crystal & space group & case & theory & remark & result \\
\hline
ZrSiO & P4/nmm & - & PW91 & - & density of electronic states g(E) within roughly 0.2 eV on either side of the Fermi level 0.178 states/eV per atom \\
MoVS2Te2 & P-6m2 & - & r2SCAN+rVV10 & - & density of electronic states g(E) within roughly 0.2 eV on either side of the Fermi level 0.229 states/eV per atom; spin polarisation near the Fermi level -65.13 %; largest single-site spin moment (m_max) 1.063 μ_B \\
MnFeNi₆ & P4/mmm, tetragonal & +1% [001] uniaxial strain & LDA & - & density of electronic states g(E) within roughly 0.2 eV on either side of the Fermi level 0.917 states/eV per atom; spin polarisation near the Fermi level -11.77 %; largest single-site spin moment (m_max) 2.950 μ_B; energy difference ΔE with respect to the unstrained lattice 0.623 meV per atom; σ (uniaxial, tension positive) 1.945 GPa \\
HfTiNbN₃ & P3m1, trigonal & - & PBEsol & - & density of electronic states g(E) within roughly 0.2 eV on either side of the Fermi level 0.388 states/eV per atom \\
TiVCo₂ & Pmm2, orthorhombic & under biaxial strain of +2.4% in the (001) plane, other dimensions fixed & PBE & - & density of electronic states g(E) within roughly 0.2 eV on either side of the Fermi level 1.406 states/eV per atom; ⟨v_F⟩ 2.187 10⁵ m/s; half-trace of the in-plane stress tensor (compression negative) 9.280 GPa \\
orthorhombic WP & - & biaxially strained by +2.25% in the (001) plane & RPBE & - & density of electronic states g(E) within roughly 0.2 eV on either side of the Fermi level 0.452 states/eV per atom \\
In₂ScAlO₆ & P4/mmm, tetragonal & lattice parameters set to La₂ScAlO₆ values & PBEsol & - & density of electronic states g(E) within roughly 0.2 eV on either side of the Fermi level 0.380 states/eV per atom \\
ZrWS2 & Pmm2 & - & PBE & - & density of electronic states g(E) within roughly 0.2 eV on either side of the Fermi level 0.545 states/eV per atom; ⟨v_F⟩ 4.630 10⁵ m/s \\
cubic TaN & - & - & MS2 & doubtful & density of electronic states g(E) within roughly 0.2 eV on either side of the Fermi level 0.377 states/eV per atom \\
hcp La & P63/mmc & +1% biaxial strain in the (0001) plane & LDA & - & density of electronic states g(E) within roughly 0.2 eV on either side of the Fermi level 1.747 states/eV per atom; ⟨v_F⟩ 3.782 10⁵ m/s; half-trace of the in-plane stress tensor (compression negative) 0.329 GPa \\
GaSb & P4/nmm & - & LDA & - & density of electronic states g(E) within roughly 0.2 eV on either side of the Fermi level 0.494 states/eV per atom; ⟨v_F⟩ 8.563 10⁵ m/s \\
Co2Ni2GeSi3 & Pm & +3% biaxial strain in the (001) plane, other dimensions held & PBEsol & - & density of electronic states g(E) within roughly 0.2 eV on either side of the Fermi level 0.416 states/eV per atom \\
Ta₂V₂CN₃ & P3m1, trigonal & - & PBE & - & density of electronic states g(E) within roughly 0.2 eV on either side of the Fermi level 0.401 states/eV per atom \\
MoCo₂ & Fd-3m, cubic & lattice parameters set to TiCo₂ values & LDA (VWN) & - & density of electronic states g(E) within roughly 0.2 eV on either side of the Fermi level 1.740 states/eV per atom; spin polarisation near the Fermi level -24.04 %; largest single-site spin moment (m_max) 0.669 μ_B \\
Zr₂TiPdSi₄ & Pm, monoclinic & biaxially strained by +2.4% in the (010) plane & PBEsol & - & density of electronic states g(E) within roughly 0.2 eV on either side of the Fermi level 0.627 states/eV per atom; energy difference ΔE with respect to the unstrained lattice 9.998 meV per atom; half-trace of the in-plane stress tensor (compression negative) 4.197 GPa \\
TaWC₂ & Pmm2, orthorhombic & - & RPBE & - & density of electronic states g(E) within roughly 0.2 eV on either side of the Fermi level 0.616 states/eV per atom; ⟨v_F⟩ 3.641 10⁵ m/s \\